Calculated properties

- TiCuAl2 in P3m1, No. 156: PET-MAD-S 1.6 (machine-learned potential) lowest zone-center optical phonon frequency (negative if imaginary) 88.40 1/cm
- CaZn3O4 in P-43m: PBEsol lowest zone-center optical phonon frequency (negative if imaginary) 130.8 1/cm